BeAg2PbTe4 in I-42m was studied in WC, where its electronic density of states near the Fermi level (within about 0.2 eV) equals 0.517 states/eV per atom.

Within LDA, D022 VAl₃ in #139 (biaxial ε∥ = +0.5%, (110) plane) is found to have an electronic density of states near the Fermi level (within about 0.2 eV) of 0.245 states/eV per atom, an average vF of 2.054 10⁵ m/s, an E_strain of 0.744 meV per atom and a half-trace of the in-plane stress tensor (compression negative) of 1.700 GPa.

AuFe₂Zn in #123 was studied in LDA, where its electronic density of states near the Fermi level (within about 0.2 eV) equals 0.758 states/eV per atom, its average vF equals 2.830 10⁵ m/s, its electron spin polarization in an energy window around EF equals -68.52 % and its highest spin moment of any atom equals 2.585 μ_B.

TiNiPtAl in #216 (pressure: 8 GPa) was studied in optB88-vdW, where its electronic density of states near the Fermi level (within about 0.2 eV) equals 0.844 states/eV per atom and its average vF equals 2.913 10⁵ m/s.

NbVAu₂ in #123 was studied in LDA, where its electronic density of states near the Fermi level (within about 0.2 eV) equals 1.179 states/eV per atom and its average vF equals 3.409 10⁵ m/s.

CrFeCoPb in #216 was studied in PBEsol, where its electronic density of states near the Fermi level (within about 0.2 eV) equals 0.893 states/eV per atom, its average vF equals 1.508 10⁵ m/s, its electron spin polarization in an energy window around EF equals 85.44 % and its highest spin moment of any atom equals 2.125 μ_B.

Within HSE03, Ru₂PtNi in #65 (+2.4% (100) biaxial strain, out-of-plane dimension fixed) is found to have an electronic density of states near the Fermi level (within about 0.2 eV) of 1.059 states/eV per atom, an average vF of 4.733 10⁵ m/s, an E_strain of 30.12 meV per atom and a half-trace of the in-plane stress tensor (compression negative) of 14.00 GPa.

Within SCAN, TiZr₂Si₂ in #127 is found to have an electronic density of states near the Fermi level (within about 0.2 eV) of 0.951 states/eV per atom.

Within rev-vdW-DF2, ZrAu₂Ga in #225 is found to have an electronic density of states near the Fermi level (within about 0.2 eV) of 0.388 states/eV per atom.

Ba₂Cd₂Au₄ZnCu in #21 (at the lattice parameters of Ba₂Cd₂Au₄ZnAg) was studied in LDA (remark: doubtful), where its electronic density of states near the Fermi level (within about 0.2 eV) equals 0.379 states/eV per atom.

Within PBEsol, Sn₅Si₂C in #156 (pressure: 2 GPa) is found to have an electronic density of states near the Fermi level (within about 0.2 eV) of 0.277 states/eV per atom.

Within r2SCAN-L, YbHgSn in #186 (remark: doubtful) is found to have an electronic density of states near the Fermi level (within about 0.2 eV) of 0.141 states/eV per atom.

TaTi₃C₂N₂ in #123 (at the lattice parameters of HfTi₃C₂N₂) was studied in LDA, where its electronic density of states near the Fermi level (within about 0.2 eV) equals 0.375 states/eV per atom.

V₅Mo in #65 was studied in LDA, where its electronic density of states near the Fermi level (within about 0.2 eV) equals 1.360 states/eV per atom.

Within HSE06+D3(BJ), ZrHf₂Se₄Te₂ in #156 (at the lattice parameters of ZrPt₂Se₄Te₂) is found to have an electronic density of states near the Fermi level (within about 0.2 eV) of 0.134 states/eV per atom.

Within PBEsol, HfTaNbC3 in P3m1 (+1.2% biaxial strain in the (11-20) plane) is found to have an electronic density of states near the Fermi level (within about 0.2 eV) of 0.297 states/eV per atom, an intraband plasma frequency ωp (isotropic average) of 5.732 eV, a direction-averaged resistivity scaling figure of merit (ρ0λ) of 11.03 10⁻¹⁶ Ω m², an E_strain of 6.281 meV per atom and a half-trace of the in-plane stress tensor (compression negative) of 7.324 GPa.

Within PBEsol, Ta2NbWRu2 in Cmmm (at 5 GPa) is found to have an electronic density of states near the Fermi level (within about 0.2 eV) of 0.692 states/eV per atom.

RuNi3Ge2 in P4mm was studied in PBEsol, where its electronic density of states near the Fermi level (within about 0.2 eV) equals 0.833 states/eV per atom, its single-crystal elastic constant C11 equals 211.0 GPa, its single-crystal elastic constant C12 equals 223.6 GPa, its single-crystal elastic constant C13 equals 176.1 GPa, its single-crystal elastic constant C33 equals 316.4 GPa and its single-crystal elastic constant C44 equals 39.26 GPa.

Sr₂AgHg in #38 was studied in rVV10, where its electronic density of states near the Fermi level (within about 0.2 eV) equals 0.661 states/eV per atom and its average vF equals 4.264 10⁵ m/s.

SnCd₃STe₃ in #6 (at the lattice parameters of SnGe₃STe₃) was studied in PBEsol, where its electronic density of states near the Fermi level (within about 0.2 eV) equals 0.204 states/eV per atom.

Within LDA, ordered Ge₀.₂₅Sn₀.₆₂₅Si₀.₁₂₅ in #35 (biaxial ε∥ = -1.5%, (001) plane) is found to have an electronic density of states near the Fermi level (within about 0.2 eV) of 0.123 states/eV per atom.

Nb₃AsN in #221 was studied in LDA, where its electronic density of states near the Fermi level (within about 0.2 eV) equals 0.336 states/eV per atom.

Within PBEsol, Mg₃Zn₂In in #123 is found to have an electronic density of states near the Fermi level (within about 0.2 eV) of 0.351 states/eV per atom, an intraband plasma frequency ωp (isotropic average) of 9.178 eV, an ωp (basal plane) of 9.052 eV, a free-carrier plasma energy in the c direction of 9.425 eV, a direction-averaged resistivity scaling figure of merit (ρ0λ) of 7.874 10⁻¹⁶ Ω m² and a basal-plane resistivity scaling figure of merit (ρ0λ) of 8.101 10⁻¹⁶ Ω m².

Within r²SCAN, HfMo in #227 is found to have an electronic density of states near the Fermi level (within about 0.2 eV) of 1.135 states/eV per atom and an average vF of 5.273 10⁵ m/s.

Mo₆RuAg in #200 was studied in PBEsol, where its electronic density of states near the Fermi level (within about 0.2 eV) equals 1.187 states/eV per atom, its Hill shear modulus equals 29.97 GPa, its aggregate Young's modulus Y (VRH) equals 86.61 GPa, its single-crystal elastic constant C11 equals 459.6 GPa, its single-crystal elastic constant C12 equals 165.1 GPa and its single-crystal elastic constant C44 equals 0.46 GPa.

ZrSi2-type HfSi₂ (pressure: 4 GPa) was studied in r2SCAN+SOC, where its electronic density of states near the Fermi level (within about 0.2 eV) equals 0.212 states/eV per atom.

Ru₂CuAl₆ in #164 was studied in HSE06, where its electronic density of states near the Fermi level (within about 0.2 eV) equals 0.351 states/eV per atom.

CoNi₂IrAl₄ in #47 was studied in HSE06, where its electronic density of states near the Fermi level (within about 0.2 eV) equals 0.227 states/eV per atom, its Hill shear modulus equals 103.5 GPa, its aggregate Young's modulus Y (VRH) equals 263.9 GPa, its νH equals 0.275, its vL (polycrystal) equals 6.383 km s⁻¹ and its S-wave velocity of the polycrystalline material equals 3.557 km s⁻¹.

Hf₄ZnO₂S in #187 was studied in HSE06, where its electronic density of states near the Fermi level (within about 0.2 eV) equals 0.488 states/eV per atom.

Within r²SCAN, Ti₂GaO in #160 is found to have an electronic density of states near the Fermi level (within about 0.2 eV) of 0.713 states/eV per atom and an average vF of 2.008 10⁵ m/s.

Within HSE06+D3(BJ), HfSnSe2Te2 in Pm is found to have an electronic density of states near the Fermi level (within about 0.2 eV) of 0.163 states/eV per atom.

Within M06-SX, Pt2CuAl in P4/mmm is found to have an electronic density of states near the Fermi level (within about 0.2 eV) of 0.147 states/eV per atom.